## Ag2HfSO6 [Fm-3m]
TASK results
remark: doubtful
hole mass (harmonic mean over directions): 4.740 m_e

## pyrochlore-type indium disilicate, (001) biaxial strain, ε = -1%
DFT-r2SCAN results
remark: doubtful
hole mass (harmonic mean over directions): 1.591 m_e

## KNiO6I [P312]
mTASK results
remark: doubtful
hole mass (harmonic mean over directions): 4.534 m_e

## C8H6Te2 [P21/c], at 1.5 GPa
DFT-r2SCAN results
hole mass (harmonic mean over directions): 0.887 m_e

## CuGa3As2Se2 [P-4m2]
DFT-r2SCAN results
hole mass (harmonic mean over directions): 0.134 m_e
shear modulus (Hill average): 38.56 GPa
Young's modulus (Hill average): 97.91 GPa
elastic constant C11: 132.3 GPa
elastic constant C12: 27.59 GPa

## BaLaO6I [P312]
PBEsol+D3(BJ) results
hole mass (harmonic mean over directions): 1.418 m_e

## Sr2PbH8 [C2/m]
optB88-vdW results
remark: doubtful
hole mass (harmonic mean over directions): 5.491 m_e

## C22H18B2 [P21/c], under an applied pressure of 4 GPa
rVV10 results
hole mass (harmonic mean over directions): 2.272 m_e

## Cd2Sc3AlO8 [R-3m]
DFT-PBEsol results
hole mass (harmonic mean over directions): 0.866 m_e

## C23H6F10O2S2 [P-1]
HSE06+D3(BJ) results
remark: doubtful
hole mass (harmonic mean over directions): 2.660 m_e

## CaBi2ZrO6 [R3]
DFT-PBEsol results
remark: doubtful
hole mass (harmonic mean over directions): 2.791 m_e

## PbZn5S4Te2 [R3]
DFT-PBEsol results
hole mass (harmonic mean over directions): 0.440 m_e
median energy of the optical transitions: 4.722 eV

## C4H10Se [P21]
DFT (LDA) results
hole mass (harmonic mean over directions): 4.481 m_e

## 15R-silicon carbide, under +2.25% shear between [11-20] and [1-100]
r2SCAN+D4 results
hole mass (harmonic mean over directions): 0.661 m_e
measured: unstrained SiC (alpha, wurtzite, P63mc): hole mass 1 m_e (300 K)

## ordered MgS0.25Se0.75 [Amm2], (001) biaxial strain, ε = +1.2%
DFT-PBEsol results
hole mass (harmonic mean over directions): 0.594 m_e
energy relative to the unstrained cell: 0.889 meV/atom
mean in-plane stress, positive in tension: 0.472 GPa

## C6H6N4O2 [P-1]
r2SCAN+D3(BJ)-ATM results
remark: doubtful
hole mass (harmonic mean over directions): 4.569 m_e

## ordered Hg0.2Zn0.8Te [R3m]
WC results
hole mass (harmonic mean over directions): 0.170 m_e

## Pb2CdSeO6 [Fm-3m]
rev-vdW-DF2 results
remark: doubtful: the gap is so narrow that the bands may be inverted
hole mass (harmonic mean over directions): 1.721 m_e

## K2LiAgPbO4 [Cm]
DFT-r2SCAN results
remark: doubtful
hole mass (harmonic mean over directions): 4.813 m_e

## Ga4Al4TeSe7 [P3m1], -1.5% biaxial strain in the (0001) plane
rev-vdW-DF2 results
hole mass (harmonic mean over directions): 0.268 m_e
energy relative to the unstrained cell: 4.125 meV/atom
mean in-plane stress, positive in tension: -1.685 GPa

## Ag2ZnSiSSe3 [Cm], (001) biaxial strain, ε = +2.4%
mTASK results
remark: doubtful
hole mass (harmonic mean over directions): 0.683 m_e

## PbSbSe2I [C2/m]
DFT-r2SCAN results
hole mass (harmonic mean over directions): 0.620 m_e

## LiTaPtZn [F-43m]
DFT-PBEsol results
hole mass (harmonic mean over directions): 0.309 m_e
shear modulus (Hill average): 79.19 GPa
Young's modulus (Hill average): 206.3 GPa
elastic constant C11: 223.2 GPa
elastic constant C12: 149.9 GPa

## BeCdGeO4 [I-4]
TM results
hole mass (harmonic mean over directions): 1.894 m_e

## LiSr2AuO4 [P4/mmm]
WC results
hole mass (harmonic mean over directions): 1.290 m_e

## ThTlAuSe3 [Cmcm]
BEEF-vdW results
hole mass (harmonic mean over directions): 1.216 m_e
median energy of the optical transitions: 3.973 eV

## CdSiP2 [I-42d], +1.5% biaxial strain in the (001) plane
OFR2 results
hole mass (harmonic mean over directions): 0.278 m_e
energy relative to the unstrained cell: 2.719 meV/atom
mean in-plane stress, positive in tension: 1.420 GPa
measured: unstrained CdSiP2 (chalcopyrite, I-42d): hole mass 0.7 m_e

## F [R-3m], at 4 GPa
r2SCAN+D4 results
remark: doubtful
hole mass (harmonic mean over directions): 3.313 m_e

## PdTe2Br6 [P-1], under an applied pressure of 2 GPa
DFT (LDA) results
hole mass (harmonic mean over directions): 0.856 m_e

## C6H7N3O3 [P21/c]
r2SCAN+D3(BJ) results
remark: doubtful
hole mass (harmonic mean over directions): 5.194 m_e

## InAlWO6 [P-31c]
DFT-r2SCAN results
hole mass (harmonic mean over directions): 1.762 m_e

## kyanite (Al2SiO5), -2.4% axial strain in the [100] direction
DFT-r2SCAN results
hole mass (harmonic mean over directions): 2.571 m_e
uniaxial stress, positive in tension: -9.115 GPa